crystal; symmetry; theory; result
Sc6Bi3Te2S; C2/m; r2SCAN; "crystal density 6.586 g/cm3; average nearest-neighbor distance 2.790 Å; unit cell dimension a 7.173 Å; lattice constant b 12.37 Å; c-axis lattice parameter 7.139 Å; β (conventional cell) 109.5 deg"
IrRh2Co3Ni2; C2/m; r2SCAN; "crystal density 11.70 g/cm3; average nearest-neighbor distance 2.565 Å; unit cell dimension a 7.073 Å; lattice constant b 7.430 Å; c-axis lattice parameter 5.141 Å; β (conventional cell) 133.4 deg"
monoclinic CsTl₃K₄S₄; #6; r2SCAN; "crystal density 4.533 g/cm3; average nearest-neighbor distance 2.973 Å; unit cell dimension a 7.531 Å; lattice constant b 5.052 Å; c-axis lattice parameter 9.924 Å; β (conventional cell) 90.47 deg"
tetragonal AlInGa₂As₄; #111; r2SCAN; "crystal density 4.995 g/cm3; average nearest-neighbor distance 2.486 Å; unit cell dimension a 5.775 Å; c-axis lattice parameter 5.790 Å; average distance from Ga to its 4 nearest neighbors 2.474 Å; average distance from In to its 4 nearest neighbors 2.601 Å"
tetragonal HfTiGe₂Se₈; #82; r2SCAN; "crystal density 6.253 g/cm3; average nearest-neighbor distance 2.474 Å; unit cell dimension a 6.215 Å; c-axis lattice parameter 13.80 Å; average distance from Hf to its 8 nearest neighbors 2.784 Å; average distance from Ti to its 8 nearest neighbors 2.739 Å"
HfZr5S2Se10; P1; HSE06+D3; "crystal density 5.388 g/cm3; average nearest-neighbor distance 2.616 Å; unit cell dimension a 6.491 Å; lattice constant b 9.034 Å; c-axis lattice parameter 9.039 Å; average distance from Zr to its 6 nearest neighbors 2.661 Å"
monoclinic Ga₂Te₃Se₂; #12; r2SCAN+D3(BJ); "crystal density 5.532 g/cm3; average nearest-neighbor distance 2.518 Å; unit cell dimension a 13.03 Å; lattice constant b 4.077 Å; c-axis lattice parameter 9.486 Å; β (conventional cell) 125.9 deg"
Zn2HfSnO6; P21/c; r2SCAN; "crystal density 7.816 g/cm3; average nearest-neighbor distance 2.021 Å; unit cell dimension a 5.305 Å; lattice constant b 5.365 Å; c-axis lattice parameter 9.440 Å; β (conventional cell) 124.0 deg"